Relaxed structures from a DFT study of interstitial O near the interface of GeO2 on Ge(001)

They can include metastable forms and reference structures, such as a clean host or a free molecule. Learned potentials proposed many of the starting structures, and made any amorphous part.

A periodic cell (Ge124H6O64), relaxed in r2SCAN:
194
Lattice="11.3532 0 0 0 11.3532 0 0.4811 -0.3806 28.5721" pbc="T T T"
O 4.934 4.809 0.105
H 4.222 9.374 0.065
O 5.725 0.565 0.46
O 3.088 2.78 0.838
O 8.537 8.178 0.77
H 11.096 5.383 1.045
Ge 7.132 1.318 1.255
Ge 1.966 7.433 1.266
Ge 9.716 9.424 1.314
Ge 1.924 1.583 1.469
Ge 4.209 3.993 1.506
Ge 10.114 4.321 1.536
Ge 3.787 9.161 1.497
Ge 7.385 7.07 1.619
Ge 8.503 11.128 2.624
Ge 0.091 2.679 2.743
Ge 2.85 5.593 2.724
Ge 0.117 8.336 2.672
Ge 5.835 2.72 2.808
Ge 5.657 8.298 2.836
Ge 2.972 11.127 2.768
Ge 8.648 5.543 3.016
Ge 9.971 1.191 4.08
Ge 4.418 1.202 4.179
Ge 1.462 4.132 4.179
Ge 1.428 9.809 4.178
Ge 7.1 9.792 4.165
Ge 7.169 4.099 4.305
Ge 4.306 6.85 4.263
Ge 10.125 6.976 4.272
Ge 2.92 2.654 5.538
Ge 8.604 2.609 5.602
Ge 2.863 8.341 5.592
Ge 8.573 8.376 5.574
Ge 11.349 11.177 5.604
Ge 0.096 5.495 5.685
Ge 5.706 5.464 5.704
Ge 5.762 11.174 5.668
Ge 1.46 1.252 6.978
Ge 9.993 4.05 7.038
Ge 7.16 6.937 7.021
Ge 4.295 9.742 7.027
Ge 7.18 1.225 7.073
Ge 4.288 4.02 7.074
Ge 1.498 6.914 7.08
Ge 9.949 9.756 7.059
Ge 8.545 5.473 8.428
Ge 2.86 11.168 8.414
Ge 5.723 2.615 8.479
Ge 11.41 2.636 8.454
Ge 2.885 5.461 8.493
Ge 5.713 8.321 8.454
Ge 11.373 8.306 8.458
Ge 8.549 11.149 8.511
Ge 1.456 9.733 9.84
Ge 4.268 1.202 9.88
Ge 9.987 1.219 9.891
Ge 1.453 4.035 9.913
Ge 7.131 4.069 9.87
Ge 4.314 6.885 9.89
Ge 9.952 6.862 9.881
Ge 7.099 9.728 9.92
Ge 2.878 2.614 11.338
Ge 8.546 2.646 11.278
Ge 5.699 5.444 11.314
Ge 11.359 5.437 11.316
Ge 2.854 8.305 11.267
Ge 8.515 8.265 11.304
Ge 5.631 11.126 11.329
Ge 11.41 11.129 11.277
Ge 1.47 1.14 12.743
Ge 7.05 1.269 12.658
Ge 7.097 6.842 12.75
Ge 1.445 6.877 12.685
Ge 9.986 9.692 12.659
Ge 9.958 4.001 12.762
Ge 4.278 4.055 12.774
Ge 4.202 9.695 12.775
Ge 8.501 11.146 13.926
Ge 11.421 2.544 14.147
Ge 5.609 8.236 14.147
Ge 11.386 8.269 14.117
Ge 5.673 2.626 14.206
Ge 8.517 5.417 14.164
Ge 2.825 5.489 14.16
Ge 2.78 11.072 14.285
Ge 7.091 9.768 15.326
Ge 9.863 1.103 15.436
Ge 10.019 6.814 15.513
Ge 4.266 1.142 15.629
Ge 1.449 4.008 15.564
Ge 7.095 4.058 15.645
Ge 4.157 6.923 15.682
Ge 1.343 9.565 15.756
Ge 8.51 8.335 16.65
Ge 8.768 2.739 16.841
Ge 11.167 5.181 16.926
Ge 10.884 10.807 16.932
Ge 5.845 11.125 16.857
Ge 3.115 2.865 16.972
Ge 5.484 5.339 16.977
O 4.515 3.885 17.272
O 9.853 4.058 17.258
Ge 2.864 8.339 17.311
H 6.77 0.657 17.693
O 9.542 9.552 17.738
O 7.546 7.427 17.792
O 11.406 0.382 18.337
H 0.316 5.603 18.287
O 8.638 1.929 18.418
Ge 4.566 9.776 18.394
O 2.469 2.577 18.589
O 5.68 5.966 18.622
O 2.064 7.287 18.572
O 3.988 -0.146 19.282
O 7.209 3.988 19.372
Ge 6.644 7.423 19.416
O 10.706 7.664 19.425
O 5.392 8.674 19.475
Ge 9.488 8.929 19.529
O 1.407 9.682 19.61
Ge 8.568 2.978 19.835
Ge 1.045 7.976 19.83
Ge 11.631 10.986 19.903
O 10.13 3.746 20.046
O 4.165 4.454 20.068
Ge 2.947 3.226 20.159
O 7.99 8.44 20.153
Ge 5.897 4.747 20.336
O 10.099 10.296 20.412
O 1.54 4.031 20.813
Ge 4.21 0.388 20.931
O 6.475 6.345 20.865
O 0.866 0.765 21.043
O 3.367 1.886 21.193
O 5.883 0.759 21.28
O 8.266 2.067 21.287
Ge 11.252 3.88 21.377
O 1.287 7.592 21.507
O 6.042 3.757 21.842
O 3.635 10.403 21.892
Ge 6.669 2.154 22.029
O 10.909 5.399 22.146
O 5.71 8.482 22.513
O 10.97 2.659 22.591
Ge 11.731 1.095 22.701
Ge 0.455 6.729 22.805
O 10.66 -0.151 23.244
Ge 4.51 9.599 23.168
O 7.766 6.449 23.65
O 10.497 7.581 23.642
O 1.771 1.131 23.737
O 6.844 1.841 23.736
Ge 6.185 7.228 23.662
O 3.678 3.154 23.887
O 4.722 6.22 23.92
O 1.762 6.311 23.894
O 3.291 8.725 24.082
O 5.145 10.902 24.143
H 4.067 3.964 24.241
O 8.084 10.657 24.214
Ge 6.669 0.292 24.514
Ge 3.247 7.031 24.518
Ge 9.267 6.725 24.593
Ge 9.688 -0.142 24.715
Ge 2.345 2.444 24.738
O 1.041 3.589 24.932
O 10.059 5.233 25.073
O 6.149 8.284 25.087
H 9.685 1.212 25.395
O 10.225 9.91 25.75
Ge 11.255 4.349 25.996
O 8.759 7.564 26.057
O 6.612 0.643 26.234
O 2.891 1.714 26.232
O 3.129 6.765 26.255
O 1.558 10.442 26.297
Ge 7.103 7.969 26.497
O 10.402 3.042 26.815
O 0.536 7.859 26.753
Ge 11.501 9.558 26.86
Ge 2.688 0.189 27.041
O 0.826 5.215 27.216
O 6.349 6.563 27.213
O 4.225 10.71 27.227
Ge 1.743 6.725 27.363
Ge 5.961 10.904 27.42
O 6.893 9.399 27.486
O 8.046 4.29 27.629
Ge 9.318 3.209 28.199
Ge 6.884 5.376 28.392
O 8.609 1.617 28.521
O 10.911 9.865 28.488
O 1.848 0.462 28.551

A periodic cell (Ge124H6O64, charge -2), relaxed in r2SCAN:
194
Lattice="11.3532 0 0 0 11.3532 0 0.4811 -0.3806 28.5721" pbc="T T T"
H 4.356 9.3 0.04
O 5.005 4.832 0.134
O 5.907 0.321 0.447
O 3.164 2.803 0.841
O 8.615 8.243 0.768
H 11.152 5.392 0.979
Ge 7.204 1.282 1.207
Ge 2.036 7.42 1.22
Ge 9.813 9.443 1.358
Ge 1.96 1.637 1.463
Ge 4.283 4.012 1.526
Ge 10.173 4.337 1.494
Ge 3.857 9.163 1.462
Ge 7.442 7.121 1.563
Ge 8.605 11.174 2.638
Ge 2.931 5.626 2.734
Ge 0.209 8.332 2.678
Ge 3.032 11.149 2.709
Ge 0.162 2.742 2.759
Ge 5.912 2.706 2.776
Ge 5.733 8.338 2.824
Ge 8.706 5.581 2.964
Ge 10.059 1.248 4.092
Ge 4.474 1.22 4.157
Ge 1.535 4.188 4.197
Ge 1.518 9.84 4.159
Ge 7.178 9.836 4.16
Ge 7.247 4.122 4.266
Ge 4.394 6.895 4.262
Ge 10.184 6.994 4.263
Ge 3.001 2.698 5.536
Ge 8.687 2.669 5.603
Ge 2.956 8.393 5.595
Ge 8.654 8.424 5.575
Ge 0.098 11.227 5.59
Ge 0.167 5.548 5.702
Ge 5.8 5.502 5.689
Ge 5.835 11.221 5.665
Ge 1.546 1.307 6.991
Ge 7.241 6.985 7.029
Ge 4.38 9.796 7.044
Ge 10.045 9.824 7.044
Ge 7.26 1.286 7.065
Ge 4.374 4.077 7.069
Ge 10.069 4.107 7.061
Ge 1.578 6.982 7.083
Ge 2.951 11.233 8.434
Ge 0.144 2.702 8.477
Ge 5.815 2.684 8.48
Ge 2.975 5.531 8.493
Ge 8.636 5.548 8.457
Ge 5.807 8.383 8.476
Ge 11.462 8.388 8.459
Ge 8.651 11.223 8.5
Ge 4.371 1.276 9.888
Ge 10.072 1.29 9.92
Ge 1.538 4.127 9.928
Ge 7.214 4.138 9.89
Ge 4.393 6.953 9.916
Ge 10.045 6.968 9.896
Ge 1.536 9.808 9.864
Ge 7.222 9.805 9.918
Ge 5.762 -0.145 11.32
Ge 2.97 2.695 11.334
Ge 8.637 2.738 11.314
Ge 5.797 5.526 11.345
Ge 11.454 5.559 11.334
Ge 2.936 8.384 11.3
Ge 8.624 8.367 11.343
Ge 11.49 11.199 11.316
Ge 1.573 1.236 12.744
Ge 7.158 1.341 12.703
Ge 4.34 9.783 12.748
Ge 10.075 9.781 12.747
Ge 4.357 4.135 12.789
Ge 10.042 4.146 12.774
Ge 7.198 6.939 12.782
Ge 1.503 7.003 12.765
Ge 8.628 -0.08 14.027
Ge 11.494 2.664 14.102
Ge 5.767 2.724 14.229
Ge 2.92 5.584 14.184
Ge 8.626 5.561 14.238
Ge 5.707 8.333 14.17
Ge 2.923 11.143 14.231
Ge 11.498 8.425 14.268
Ge 7.202 9.826 15.379
Ge 10.116 1.196 15.486
Ge 1.515 4.099 15.539
Ge 4.365 1.213 15.614
Ge 7.175 4.164 15.682
Ge 4.262 6.995 15.725
Ge 10.062 6.979 15.682
Ge 1.457 9.894 15.817
Ge 8.88 2.816 16.787
Ge 5.892 -0.191 16.882
Ge 3.169 2.921 16.931
Ge 8.348 8.309 16.877
Ge 10.709 10.664 16.939
Ge 11.244 5.244 16.957
Ge 5.554 5.415 17.108
Ge 2.891 8.434 17.245
O 4.53 3.964 17.336
O 9.915 4.139 17.319
H 6.788 0.692 17.747
O 7.16 7.273 17.731
O 8.454 2.067 18.348
H 0.48 5.52 18.323
O 8.79 9.357 18.27
Ge 4.617 9.757 18.392
O 10.999 0.241 18.484
O 2.436 2.527 18.505
O 2.058 7.351 18.47
O 5.51 5.911 18.877
O 3.939 -0.236 19.315
O 10.677 7.525 19.357
Ge 6.501 7.318 19.503
O 7.108 4.115 19.581
O 5.513 8.767 19.557
Ge 0.996 7.933 19.746
O 1.264 9.657 19.66
Ge 8.426 2.989 19.831
Ge 9.321 8.594 19.756
Ge 11.332 10.811 19.99
Ge 2.789 3.077 20.13
O 9.997 3.705 20.072
O 3.992 4.319 20.179
O 8.016 7.657 20.396
Ge 5.681 4.651 20.526
O 9.984 9.907 20.706
O 1.391 3.864 20.809
Ge 4.079 0.272 20.969
O 0.589 0.641 21.089
O 3.178 1.743 21.175
O 8.124 1.96 21.207
O 6.013 6.282 21.209
O 5.747 0.635 21.366
Ge 11.113 3.79 21.399
O 1.286 7.435 21.398
Ge 6.585 2.016 22.05
O 5.878 3.593 21.963
O 3.503 10.376 22.021
O 10.826 5.326 22.143
O 5.63 8.525 22.344
O 10.799 2.598 22.637
Ge 11.566 1.031 22.746
Ge 0.391 6.685 22.716
Ge 6.045 6.95 23.09
Ge 4.466 9.505 23.201
O 10.524 -0.2 23.372
O 7.708 6.291 23.361
O 4.49 6.053 23.504
O 10.396 7.555 23.478
O 1.634 1.108 23.747
O 6.886 1.691 23.734
H 3.795 3.993 23.698
O 3.722 3.058 23.933
O 1.63 6.292 23.883
O 3.22 8.624 24.063
O 5.103 10.745 24.272
Ge 9.136 6.654 24.355
Ge 3.213 6.909 24.391
O 8.001 10.504 24.381
Ge 6.61 0.197 24.571
Ge 2.284 2.444 24.671
O 5.893 7.849 24.74
O 1.026 3.642 24.834
Ge 9.592 -0.242 24.856
O 9.986 5.233 24.988
H 9.544 1.101 25.556
O 8.567 7.532 25.771
Ge 11.212 4.382 25.89
O 10.202 9.824 25.864
O 3.158 6.594 26.136
Ge 6.875 7.828 26.145
O 2.858 1.746 26.17
O 6.504 0.674 26.262
O 1.543 10.502 26.304
O 10.402 3.056 26.736
O 0.65 7.869 26.726
Ge 11.557 9.539 26.89
Ge 2.634 0.278 27.057
O 0.772 5.223 27.142
O 6.282 6.5 27.125
O 6.646 9.29 27.103
Ge 1.804 6.659 27.279
O 4.144 10.816 27.417
Ge 5.901 10.851 27.39
O 8.098 4.321 27.619
Ge 9.363 3.217 28.155
Ge 6.921 5.423 28.336
O 1.767 0.649 28.532
O 8.631 1.627 28.46
O 11.068 9.852 28.547

A periodic cell (Ge124H6O64), relaxed in HSE06:
194
Lattice="11.3532 0 0 0 11.3532 0 0.4811 -0.3806 28.5721" pbc="T T T"
O 4.999 4.838 0.149
H 4.316 9.306 0.071
O 5.815 0.517 0.567
O 8.581 8.243 0.82
O 3.155 2.819 0.864
H 11.166 5.412 1.018
Ge 7.202 1.343 1.316
Ge 2.025 7.42 1.297
Ge 9.763 9.479 1.338
Ge 1.965 1.644 1.47
Ge 4.274 4.021 1.536
Ge 10.188 4.354 1.53
Ge 3.851 9.163 1.504
Ge 7.448 7.115 1.648
Ge 0.193 8.385 2.668
Ge 3.044 11.168 2.728
Ge 8.598 11.185 2.672
Ge 0.173 2.743 2.771
Ge 5.91 2.765 2.836
Ge 2.938 5.627 2.764
Ge 5.732 8.347 2.862
Ge 8.738 5.589 3.014
Ge 10.07 1.253 4.102
Ge 4.487 1.239 4.171
Ge 1.548 4.187 4.206
Ge 7.182 9.847 4.183
Ge 1.52 9.862 4.162
Ge 7.267 4.152 4.308
Ge 4.397 6.899 4.285
Ge 10.212 7.03 4.269
Ge 3.021 2.711 5.539
Ge 8.71 2.679 5.607
Ge 2.963 8.412 5.589
Ge 8.677 8.442 5.572
Ge 0.112 11.24 5.599
Ge 5.823 5.529 5.705
Ge 0.197 5.572 5.693
Ge 5.852 11.241 5.673
Ge 1.572 1.316 6.973
Ge 10.105 4.122 7.039
Ge 7.274 7.01 7.013
Ge 4.401 9.807 7.03
Ge 10.069 9.826 7.046
Ge 7.291 1.295 7.063
Ge 4.413 4.082 7.058
Ge 1.611 6.99 7.077
Ge 2.978 -0.103 8.407
Ge 0.187 2.713 8.445
Ge 8.672 5.566 8.413
Ge 5.847 8.404 8.447
Ge 5.852 2.693 8.469
Ge 3.032 5.547 8.464
Ge 0.148 8.395 8.452
Ge 8.683 11.233 8.491
Ge 7.27 4.158 9.842
Ge 1.591 9.818 9.838
Ge 4.4 1.282 9.861
Ge 10.13 1.291 9.881
Ge 1.615 4.121 9.868
Ge 4.457 6.967 9.878
Ge 10.076 6.963 9.861
Ge 7.245 9.821 9.9
Ge 8.708 2.759 11.239
Ge 0.189 5.553 11.235
Ge 0.197 -0.148 11.284
Ge 5.783 -0.13 11.299
Ge 3.027 2.708 11.314
Ge 5.854 5.531 11.294
Ge 3.03 8.42 11.254
Ge 8.664 8.38 11.298
Ge 7.194 1.397 12.596
Ge 1.593 7 12.627
Ge 1.641 1.228 12.717
Ge 10.184 4.117 12.663
Ge 7.244 6.947 12.72
Ge 10.126 9.787 12.691
Ge 4.429 4.151 12.752
Ge 4.397 9.794 12.778
Ge 8.613 -0.056 13.888
Ge 8.783 5.568 14.025
Ge 11.585 2.651 14.08
Ge 2.956 5.599 14.087
Ge 11.589 8.361 14.13
Ge 5.833 2.717 14.185
Ge 5.79 8.326 14.177
Ge 2.999 -0.154 14.268
Ge 7.305 9.844 15.328
Ge 10.082 1.189 15.366
Ge 7.471 4.093 15.432
Ge 1.633 4.104 15.483
Ge 10.177 6.919 15.53
Ge 4.172 7.077 15.642
Ge 4.501 1.218 15.669
Ge 1.545 9.768 15.728
O 6.996 5.375 16.579
Ge 9.156 8.89 16.557
Ge 10.881 10.723 16.722
Ge 9.01 2.817 16.79
Ge 3.324 2.999 16.906
Ge 11.353 5.235 16.877
Ge 6.012 11.096 16.934
Ge 5.381 5.661 17.165
O 10.202 3.982 17.323
Ge 2.902 8.434 17.334
O 4.674 4.061 17.355
H 6.903 0.612 17.822
O 8.354 8.702 18.139
H 0.585 5.649 18.206
O 10.817 0.16 18.327
O 8.351 2.25 18.334
O 2.522 2.589 18.428
Ge 4.654 9.769 18.478
O 2.027 7.415 18.571
O 5.593 6.509 18.683
O 3.898 -0.192 19.27
O 10.598 7.463 19.392
O 1.048 9.684 19.647
O 6.881 4.173 19.71
Ge 9.128 8.397 19.664
Ge 8.285 3.123 19.836
Ge 0.89 7.959 19.799
O 5.471 8.955 19.839
Ge 11.064 10.784 19.882
Ge 2.706 3.084 20.086
O 9.777 3.957 20.126
Ge 6.181 7.381 20.076
O 3.975 4.277 20.215
O 9.657 9.882 20.43
O 7.879 7.539 20.505
O 1.248 3.883 20.578
Ge 5.576 4.523 20.834
Ge 3.996 0.3 20.931
O 11.589 0.657 20.965
O 2.982 1.7 21.099
O 8.046 1.999 21.146
O 5.645 0.704 21.332
Ge 11.032 3.893 21.326
O 5.713 6.207 21.33
O 1.196 7.552 21.466
O 3.5 10.327 21.935
Ge 6.597 1.932 22.11
O 5.849 3.505 22.219
O 10.87 5.386 22.166
O 10.735 2.691 22.541
Ge 11.312 1.057 22.639
O 5.652 8.453 22.561
Ge 11.734 6.736 22.793
O 10.16 -0.068 23.248
Ge 4.416 9.549 23.193
O 10.385 7.556 23.592
O 1.359 1.007 23.674
O 7.02 1.534 23.734
O 3.418 2.925 23.697
O 7.663 6.393 23.667
Ge 6.062 7.131 23.679
O 4.598 6.152 23.944
O 1.657 6.324 23.91
H 3.912 3.635 24.115
O 3.219 8.664 24.098
O 5.061 10.84 24.169
Ge 6.595 0.122 24.65
Ge 2.102 2.274 24.619
Ge 9.183 6.71 24.575
Ge 3.153 6.983 24.555
O 7.95 10.381 24.594
Ge 9.557 -0.29 24.878
O 0.94 3.541 24.883
O 10.009 5.261 25.11
O 5.995 8.177 25.105
O 10.444 9.773 25.623
H 9.546 0.991 25.687
Ge 11.205 4.326 25.976
O 8.671 7.61 25.991
O 2.762 1.561 26.066
O 6.443 0.673 26.299
O 3.057 6.752 26.284
Ge 7.028 7.98 26.474
O 1.667 10.24 26.48
O 10.357 3.028 26.798
Ge 11.521 9.473 26.929
O 0.461 7.766 26.991
Ge 2.642 0.178 27.097
O 0.837 5.129 27.186
O 6.36 6.584 27.267
Ge 1.726 6.633 27.438
O 6.833 9.42 27.438
O 4.187 10.801 27.454
Ge 5.925 10.928 27.54
O 8.096 4.336 27.686
Ge 9.345 3.222 28.222
Ge 6.93 5.416 28.435
O 1.783 0.645 28.54
O 10.823 9.941 28.464
O 8.614 1.651 28.551

A periodic cell (Ge124H6O64, charge -1, net moment 1 μB), relaxed in HSE06:
194
Lattice="11.3532 0 0 0 11.3532 0 0.4811 -0.3806 28.5721" pbc="T T T"
H 4.309 9.32 0.058
O 4.976 4.851 0.157
O 5.907 0.321 0.463
O 8.589 8.241 0.794
O 3.141 2.799 0.877
H 11.146 5.396 1.005
Ge 7.192 1.274 1.233
Ge 2.025 7.407 1.234
Ge 9.789 9.446 1.345
Ge 1.94 1.631 1.479
Ge 4.263 4.01 1.534
Ge 10.16 4.34 1.506
Ge 3.832 9.161 1.486
Ge 7.419 7.114 1.567
Ge 2.91 5.618 2.746
Ge 0.186 8.328 2.666
Ge 3.004 11.143 2.731
Ge 8.588 11.161 2.651
Ge 0.137 2.732 2.765
Ge 5.889 2.7 2.784
Ge 5.711 8.327 2.834
Ge 8.68 5.573 2.97
Ge 10.037 1.235 4.1
Ge 4.451 1.215 4.164
Ge 1.512 4.177 4.199
Ge 1.486 9.825 4.165
Ge 7.155 9.824 4.165
Ge 7.223 4.112 4.273
Ge 4.37 6.885 4.271
Ge 10.161 6.991 4.256
Ge 2.974 2.687 5.537
Ge 8.662 2.655 5.605
Ge 2.927 8.381 5.596
Ge 8.628 8.409 5.572
Ge 11.422 11.21 5.6
Ge 0.14 5.54 5.695
Ge 5.774 5.488 5.693
Ge 5.81 11.209 5.665
Ge 1.522 1.293 6.988
Ge 7.217 6.972 7.025
Ge 4.353 9.784 7.04
Ge 10.01 9.803 7.047
Ge 7.232 1.272 7.066
Ge 4.345 4.062 7.069
Ge 10.046 4.095 7.054
Ge 1.549 6.966 7.08
Ge 8.61 5.529 8.448
Ge 2.925 11.219 8.429
Ge 5.785 2.668 8.478
Ge 11.471 2.685 8.468
Ge 2.944 5.513 8.488
Ge 5.777 8.367 8.467
Ge 11.432 8.369 8.456
Ge 8.616 11.203 8.5
Ge 4.34 1.261 9.887
Ge 10.044 1.271 9.902
Ge 1.513 4.104 9.922
Ge 7.186 4.122 9.878
Ge 4.363 6.938 9.903
Ge 10.016 6.943 9.89
Ge 1.51 9.79 9.852
Ge 7.179 9.788 9.919
Ge 2.946 2.681 11.338
Ge 8.607 2.708 11.29
Ge 5.763 5.507 11.325
Ge 11.429 5.533 11.324
Ge 8.588 8.343 11.329
Ge 2.905 8.367 11.285
Ge 5.723 11.194 11.328
Ge 11.464 11.182 11.296
Ge 1.537 1.212 12.734
Ge 7.13 1.33 12.692
Ge 10.01 4.107 12.746
Ge 1.489 6.971 12.743
Ge 10.049 9.763 12.716
Ge 4.34 4.122 12.785
Ge 7.156 6.919 12.761
Ge 4.292 9.763 12.751
Ge 8.584 -0.122 13.997
Ge 11.482 2.657 14.093
Ge 5.748 2.708 14.226
Ge 8.579 5.512 14.184
Ge 2.905 5.571 14.178
Ge 5.675 8.318 14.158
Ge 11.441 8.369 14.218
Ge 2.889 11.148 14.242
Ge 10 1.238 15.433
Ge 7.166 9.812 15.368
Ge 1.503 4.085 15.532
Ge 4.345 1.209 15.62
Ge 10.016 6.912 15.602
Ge 7.145 4.165 15.679
Ge 4.242 6.992 15.718
Ge 1.463 9.748 15.767
Ge 8.833 2.836 16.824
Ge 8.368 8.284 16.804
Ge 5.879 -0.192 16.881
Ge 3.168 2.928 16.927
Ge 11.223 5.238 16.916
Ge 10.916 10.873 16.877
Ge 5.545 5.431 17.097
O 4.523 3.985 17.274
O 9.941 4.102 17.311
Ge 2.905 8.404 17.294
H 6.794 0.693 17.727
O 7.188 7.345 17.727
O 9.112 9.315 18.071
H 0.46 5.61 18.255
O 8.467 2.071 18.38
Ge 4.61 9.78 18.413
O 11.128 0.315 18.452
O 2.489 2.531 18.506
O 2.092 7.338 18.524
O 5.561 5.926 18.842
O 3.952 -0.223 19.34
Ge 6.512 7.337 19.499
O 10.726 7.49 19.451
O 5.488 8.755 19.54
O 7.137 4.117 19.593
O 1.265 9.652 19.599
Ge 9.393 8.62 19.665
Ge 1.036 7.933 19.795
Ge 8.454 3.003 19.862
Ge 11.389 10.842 19.962
Ge 2.832 3.105 20.124
O 10.012 3.733 20.084
O 4.072 4.303 20.15
O 8.033 7.792 20.308
Ge 5.736 4.67 20.549
O 9.985 9.985 20.58
O 1.418 3.919 20.715
Ge 4.101 0.31 20.986
O 0.636 0.632 21.087
O 3.174 1.762 21.162
O 8.151 1.989 21.24
O 6.077 6.315 21.173
O 5.76 0.714 21.346
Ge 11.17 3.833 21.37
O 1.325 7.514 21.457
O 5.94 3.64 21.991
O 3.55 10.405 22.032
Ge 6.614 2.052 22.078
O 10.9 5.36 22.125
O 5.648 8.53 22.358
O 10.889 2.631 22.593
Ge 11.591 1.045 22.732
Ge 0.434 6.71 22.746
Ge 6.087 6.991 23.138
Ge 4.497 9.523 23.212
O 10.501 -0.148 23.327
O 7.74 6.328 23.376
O 10.432 7.548 23.51
O 4.555 6.08 23.553
O 1.623 1.097 23.773
O 6.884 1.712 23.757
O 3.631 3.048 23.818
H 3.903 3.966 23.927
O 1.683 6.303 23.887
O 3.267 8.633 24.077
O 5.145 10.763 24.262
Ge 9.166 6.663 24.383
Ge 3.251 6.924 24.412
O 8.029 10.541 24.393
Ge 6.637 0.216 24.594
Ge 2.276 2.428 24.69
Ge 9.632 -0.235 24.844
O 5.952 7.897 24.758
O 1.027 3.62 24.891
O 10.009 5.239 25.003
H 9.616 1.092 25.577
O 8.589 7.53 25.796
O 10.271 9.812 25.798
Ge 11.211 4.376 25.922
O 2.868 1.741 26.183
O 3.166 6.605 26.152
Ge 6.905 7.837 26.177
O 6.522 0.663 26.284
O 1.565 10.495 26.336
O 10.381 3.07 26.764
O 0.677 7.88 26.794
Ge 11.567 9.543 26.896
Ge 2.652 0.276 27.073
O 6.301 6.493 27.116
O 6.656 9.285 27.138
O 0.778 5.23 27.154
Ge 1.818 6.652 27.298
O 4.164 10.822 27.414
Ge 5.915 10.846 27.411
O 8.064 4.293 27.659
Ge 9.344 3.21 28.177
Ge 6.898 5.415 28.341
O 1.783 0.633 28.545
O 8.637 1.624 28.513
O 10.997 9.867 28.522
